InGaThBr6 in P-31c by r2SCAN+rVV10 shifted to the HSE06 gap => absorption threshold for vertical transitions at α = 1 μm⁻¹ 3.91 eV, theoretical absorption onset relative to the band gap 0.43 eV, absorption threshold for vertical transitions at α = 10 μm⁻¹ 4.24 eV, α at 589 nm (direct transitions only) 0.00 per μm, ideal solar conversion efficiency of a 0.5 micron thick PV cell without phonon-assisted absorption 0.2 %
B1 Ga1 Li2 O4 in I-4, #82 by r2SCAN shifted to the HSE06 gap => absorption threshold for vertical transitions at α = 1 μm⁻¹ 6.78 eV, theoretical absorption onset relative to the band gap 0.20 eV, absorption threshold for vertical transitions at α = 10 μm⁻¹ 7.14 eV, α at 589 nm (direct transitions only) 0.00 per μm, ideal solar conversion efficiency of a 0.5 micron thick PV cell without phonon-assisted absorption 0.0 %
Au2 F8 Sr1 in I422, #97 by r2SCAN shifted to the HSE06 gap => absorption threshold for vertical transitions at α = 1 μm⁻¹ 4.93 eV, theoretical absorption onset relative to the band gap 0.55 eV, absorption threshold for vertical transitions at α = 10 μm⁻¹ 6.69 eV, α at 589 nm (direct transitions only) 0.00 per μm, ideal solar conversion efficiency of a 0.5 micron thick PV cell without phonon-assisted absorption 0.0 %
CuC6O4N8H4 in P-1, #2 by r2SCAN+rVV10 shifted to the HSE06 gap => absorption threshold for vertical transitions at α = 1 μm⁻¹ 4.01 eV, theoretical absorption onset relative to the band gap 0.08 eV, absorption threshold for vertical transitions at α = 10 μm⁻¹ 4.70 eV, α at 589 nm (direct transitions only) 0.00 per μm, ideal solar conversion efficiency of a 0.5 micron thick PV cell without phonon-assisted absorption 0.0 %
Cd1 O6 Pu1 Sc1 in P-31c, #163 by r2SCAN shifted to the HSE06 gap => absorption threshold for vertical transitions at α = 1 μm⁻¹ 3.08 eV, theoretical absorption onset relative to the band gap 0.32 eV, absorption threshold for vertical transitions at α = 10 μm⁻¹ 3.25 eV, α at 589 nm (direct transitions only) 0.00 per μm, ideal solar conversion efficiency of a 0.5 micron thick PV cell without phonon-assisted absorption 4.0 %
Cd2ScNbO6 in P21/c by r2SCAN shifted to the HSE06 gap => absorption threshold for vertical transitions at α = 1 μm⁻¹ 4.57 eV, theoretical absorption onset relative to the band gap 0.31 eV, absorption threshold for vertical transitions at α = 10 μm⁻¹ 4.77 eV, α at 589 nm (direct transitions only) 0.00 per μm, ideal solar conversion efficiency of a 0.5 micron thick PV cell without phonon-assisted absorption 0.0 %
CsTbBeSe3 in Cmcm by r2SCAN+rVV10 shifted to the HSE06 gap (remark: 4f levels left out) => absorption threshold for vertical transitions at α = 1 μm⁻¹ 2.98 eV, theoretical absorption onset relative to the band gap 0.11 eV, absorption threshold for vertical transitions at α = 10 μm⁻¹ 3.61 eV, α at 589 nm (direct transitions only) 0.00 per μm, ideal solar conversion efficiency of a 0.5 micron thick PV cell without phonon-assisted absorption 4.5 %
Ga1 I3 in P21/c, #14 by r2SCAN shifted to the HSE06 gap + SOC => absorption threshold for vertical transitions at α = 1 μm⁻¹ 2.95 eV, theoretical absorption onset relative to the band gap 0.11 eV, absorption threshold for vertical transitions at α = 10 μm⁻¹ 3.41 eV, α at 589 nm (direct transitions only) 0.00 per μm, ideal solar conversion efficiency of a 0.5 micron thick PV cell without phonon-assisted absorption 5.3 %
Na6P4O10·4H2O in P-1 by r2SCAN shifted to the HSE06 gap => absorption threshold for vertical transitions at α = 1 μm⁻¹ 4.96 eV, theoretical absorption onset relative to the band gap 0.00 eV, absorption threshold for vertical transitions at α = 10 μm⁻¹ 5.00 eV, α at 589 nm (direct transitions only) 0.00 per μm, ideal solar conversion efficiency of a 0.5 micron thick PV cell without phonon-assisted absorption 0.0 %
Fr1 Na2 Nb1 O4 in I-42m, #121 by r2SCAN shifted to the HSE06 gap => absorption threshold for vertical transitions at α = 1 μm⁻¹ 5.62 eV, theoretical absorption onset relative to the band gap 0.61 eV, absorption threshold for vertical transitions at α = 10 μm⁻¹ 6.56 eV, α at 589 nm (direct transitions only) 0.00 per μm, ideal solar conversion efficiency of a 0.5 micron thick PV cell without phonon-assisted absorption 0.0 %
Mn(VO)2(PO4)2·4H2O in I4/m by r2SCAN+U shifted to the HSE06 gap => absorption threshold for vertical transitions at α = 1 μm⁻¹ 4.98 eV, theoretical absorption onset relative to the band gap 1.20 eV, absorption threshold for vertical transitions at α = 10 μm⁻¹ 5.27 eV, α at 589 nm (direct transitions only) 0.00 per μm, ideal solar conversion efficiency of a 0.5 micron thick PV cell without phonon-assisted absorption 0.1 %
CaCuMg30O32 in P4/mmm by r2SCAN shifted to the HSE06 gap => absorption threshold for vertical transitions at α = 1 μm⁻¹ 4.57 eV, theoretical absorption onset relative to the band gap 0.87 eV, absorption threshold for vertical transitions at α = 10 μm⁻¹ 4.62 eV, α at 589 nm (direct transitions only) 0.00 per μm, ideal solar conversion efficiency of a 0.5 micron thick PV cell without phonon-assisted absorption 0.0 %